low-density amorphous InGaZnO4 (5.53 g/cm³), O atom (neighbours Ga at 1.92 Å (which has 3 O), Zn at 1.99 Å (4 O), Zn at 2.13 Å (4 O), In at 2.25 Å (4 O); 2.93 Å from the defect) at an O vacancy holding one H (charge 0; as H on metal; the missing O was bonded to 2 In and 1 Ga; nearest metals Ga at 1.7 Å, In at 2.6 Å, Ga at 2.9 Å, Zn at 3.2 Å and Ga at 3.5 Å) | r2SCAN meta-GGA (remark: not checked against measurements; a learned potential made the glass; it may ionize in a larger cell; this form is never the stable one in HSE06) | isotropic ¹⁷O hyperfine coupling: -103 MHz | principal ¹⁷O hyperfine value (smallest in size): -93.0 MHz | principal ¹⁷O hyperfine value (middle in size): -93.0 MHz | principal ¹⁷O hyperfine value (largest in size): -124 MHz